DFT results

Crystal  Symmetry  Case  Functional  Result
KTc4O8  C2/m  -  DFT-r2SCAN  mass density 6.12 g/cm³; formation energy ΔE_cp relative to the most competing phases 8 meV atom⁻¹; E_coh per atom 5.41 eV atom⁻¹
tetragonal cupric oxide (CuO)  P4_2/m  -  r2SCAN+U  calculated E_g^dir 1.41 eV
tetragonal La2GeS  P4/mmm  -  r2SCAN+rVV10  volume 28 A^3/atom
tetragonal Cu3NbO4  I-42m  -  DFT-r2SCAN  E_f -1.3 eV atom⁻¹
tetragonal Nb9O21(AsO4)  I-4  gap: HSE06, wavelength: 589, thickness: 500  r2SCAN with independent particles and HSE06's gap, at long wavelengths  index of refraction n(λ → ∞) at the independent-particle level 2.17; static birefringence Δn (IPA) 0.022
BeMnAlBO6  P21/c  -  r2SCANh  calculated E_g^dir 2.90 eV; mass density 4.19 g/cm³; formation energy ΔE_cp relative to the most competing phases 66 meV atom⁻¹
monoclinic RuPS3  C2/m  -  r2SCAN+rVV10  net magnetization 0.0 μ_B/atom
monoclinic Au2RuTe3  C2/c  no spin  r2SCAN+rVV10  mass density 10.70 g/cm³; E_coh per atom 3.80 eV atom⁻¹; density of states at the Fermi level 0.237 per eV per atom
monoclinic Sc2Te2Se  C2/m  -  r2SCAN+rVV10  mass density 5.08 g/cm³; formation energy ΔE_cp relative to the most competing phases 17 meV atom⁻¹; E_coh per atom 4.83 eV atom⁻¹
rhombohedral AuGeAs  R3m  no spin  r2SCAN+rVV10  E_f 0.0 eV atom⁻¹
monoclinic LaMgNiN3  Cm  -  DFT-r2SCAN  maximum local magnetic moment 0.79 μB; magnetization 0.13 T; magnitude of the spin polarisation of the Fermi-level density of states 100 %; energy by which FM order is favored over the best competing order 6 meV per magnetic atom
orthorhombic Mn2Cu  Fddd  -  DFT-r2SCAN  E_f 0.0 eV atom⁻¹